monoclinic hafnia, S at the O position (SO), direction-averaged, for neutral defects on threefold O sites with S in a relaxed off-centre position / HSE06 (partly with r2SCAN force constants) + T-matrix and Boltzmann transport (remark: the same calculation in r2SCAN missed its lab check; the host's anharmonic force constants fit less well than usual) / critical defect concentration for a 10% drop in κ_L at 300 K: 5.6e+19 cm^-3 / critical defect concentration for a 50% drop in κ_L at 300 K: 9.2e+20 cm^-3
carbon (C) (Fd3̄m), Mg interstitial (Mgᵢ), charge state q = 0 / PBEsol (partly with r2SCAN force constants) + T-matrix and Boltzmann transport (remark: the same calculation in r2SCAN missed its lab check; from a small supercell, whose images affect the defect strongly) / critical defect concentration for a 10% drop in κ_L at 300 K: 1.1e+18 cm^-3 / critical defect concentration for a 50% drop in κ_L at 300 K: 1.3e+19 cm^-3
zinc blende boron phosphide (F4̄3m), F at the P position (FP), defect charge +1, spin moment 1 μ_B, off-site F configuration, scattering by free carriers excluded / r2SCAN + T-matrix and Boltzmann transport (remark: this method missed its lab check on dopants that give free carriers; leaves out scattering by the defect's spin or reorientation) / critical defect concentration for a 10% drop in κ_L at 300 K: 1.4e+18 cm^-3 / critical defect concentration for a 50% drop in κ_L at 300 K: 2.5e+19 cm^-3
beta-silicon nitride, Zn interstitial (Znᵢ), defects of charge +2, no scattering by free electrons or holes, mean over crystal directions / PBEsol (partly with r2SCAN force constants) + T-matrix and Boltzmann transport (remark: the same calculation in r2SCAN missed its lab check on dopants that give free carriers; the defect's scattering is probably a little low; this method makes the pure crystal's conductivity far too high; a defect's relative effect may be much too large; rough, as an atom is too loosely held to be harmonic) / critical defect concentration for a 10% drop in κ_L at 300 K: 1.3e+19 cm^-3 / critical defect concentration for a 50% drop in κ_L at 300 K: 2.2e+20 cm^-3